Calculated properties

crystal & space group & functional & K_0 [GPa] \\
\hline
Sr₂₉Ac₂O₃₂ (strontium actinium oxide) & #12 & r²SCAN & 90 \\
Bi2Mg8O11 & P-1 & r²SCAN+U & 100 \\
FeB-type hafnium monosilicide & - & r²SCAN & 159 \\
Hg₁₀Zn₆BeTcO₁₈ & #1 & r²SCAN & 30 \\